Task: estimate the PBE+D3(BJ) result for a freestanding sheet of MnBi2Te4 (R-3m) (2 monolayers).
Answer: electron affinity χ 4.10 eV

Q: What does MACE-MPA-0 (machine-learned potential) give for a freestanding sheet of ordered GeS0.5Se0.5 (P21/m) (1 ML) (remark: doubtful: it includes the strain energy of another functional's geometry)?
A: The ΔEf is -0.22 eV/atom.